First-principles data

crystal & case & method & remark & result \\
\hline
pristine (111) facet of Cu & ordered monolayer of the phosphonic acid C8H19O3P (R-PO(OH)2 → RPO3* + H2, R = octyl), 3.64 molecules per nm², 1 per cell & rev-vdW-DF2 & not checked against measurements & energy of reaction per attached molecule starting from the unfunctionalised substrate and the gas (negative if downhill) -0.85 eV; monolayer formation energy per unit area from the uncoated surface and the gas (negative if favourable) -3.1 eV/nm²; work function of the surface without the monolayer 5.07 eV \\
alpha-phase Al2O3 with a clean exposed (0001) plane & ordered monolayer of the sulfonic acid C8H18O3S (R-SO3H → RSO3* + H*, R = octyl, H* on a surface anion), 5.11 molecules per nm², 1 per cell & BEEF-vdW on rev-vdW-DF2 geometries & not checked against measurements & energy of reaction per attached molecule starting from the unfunctionalised substrate and the gas (negative if downhill) -2.34 eV \\